Compound & Symmetry & Theory & Conduction-band effective mass [mₑ] \\
\hline
monoclinic MnMgCl$_6$ & C2 & r²SCAN+U+rVV10 & 2.60 \\
triclinic AuNaSiH$_6$ & P1 & r²SCAN+rVV10 & 0.54 \\
C3H16N6O2S3 & C2/c & r²SCAN+rVV10 & 3.60 \\
SrLaCuSe3 & Cmcm & r²SCAN+rVV10 & 0.72 \\
rhombohedral SnPb$_3$Sr$_3$S$_8$ & R$\bar{3}$m & r²SCAN+rVV10 & 0.49 \\
monoclinic OsCe$_3$I$_3$ & P2$_1$/m & r²SCAN+rVV10 & 1.40 \\
orthorhombic GaY$_3$Te$_6$ & Cmc2$_1$ & r²SCAN+rVV10 & 0.57 \\
monoclinic Au$_2$MgHF$_{11}$ & P2$_1$/c & r²SCAN+rVV10 & 10.00 \\
Rb3YCl6 & C2/c & r²SCAN+rVV10 & 2.90 \\
trigonal Pu$_2$MgBa$_3$O$_9$ & P$\bar{3}$m1 & DFT (r2SCAN) & 29.00 \\
orthorhombic Pb$_2$RbF$_5$ & Immm & DFT (r2SCAN) & 0.69 \\
cubic N$_2$H$_8$PuCl$_6$ & Fm$\bar{3}$m & r²SCAN+rVV10 & 7.00 \\
orthorhombic NiK$_2$Se$_2$ & Immm & r²SCAN+rVV10 & 0.77 \\
trigonal GaNaRb$_2$Cl$_6$ & P$\bar{3}$m1 & r²SCAN+rVV10 & 0.69 \\
monoclinic Ca$_2$SiF$_8$ & C2/m & DFT (r2SCAN) & 0.60 \\
tetragonal Rh$_2$SrF$_{11}$ & I4/mcm & DFT (r2SCAN) & 36.00 \\